Computed values

transition-state theory on rev-vdW-DF2//r2SCAN+rVV10 (no better than guessing on published processes) gives the initial uptake of tricarbonyl(trimethylenemethane)ruthenium after the inhibitor bis(dimethylamino)dimethylsilane (100 Pa; a full layer wherever it stays) on bare Pt(111) vs. methylated amorphous SiO2 standing in for SiOCH, σ(Si-CH3) = 2.8 nm⁻², σ(OH) = 1.4 nm⁻² (precursor at 10 Pa) (remark: this method missed its lab check on sticking probabilities; first steps on ideal surfaces, not a film's selectivity; one patch of a glass that a learned potential made; the limits are for a further step that takes 1 s or no time; the slab may have a lower form; this approach missed its lab check on selectivity; uptake on Pt(111) may be too high; uptake on SiOCH may be too high) a lower limit of log10 r_uptake(Pt(111)) − log10 r_uptake(SiOCH) at 150 °C of 21.5 and an upper estimate of log10 of the uptake rate on Pt(111) relative to SiOCH at 150 °C of 22.5.